{"compound": "YPtAl", "space_group": "#62", "system": "r2SCAN cell and atomic positions, with c > a > b", "method": "r²SCAN + Boltzmann transport with a constant mean free path", "remark": "not checked against measurements", "three-axis average of the transverse orbital MR at a field-mean free path product of 100 T nm [%]": 2.1, "three-axis average of the transverse orbital MR at a field-mean free path product of 1000 T nm [%]": 46, "ordinary (orbital) longitudinal magnetoresistance averaged over three axes at a field–mean-free-path product of 100 T nm [%]": 0.91, "ordinary (orbital) longitudinal magnetoresistance averaged over three axes at a field–mean-free-path product of 1000 T nm [%]": 15}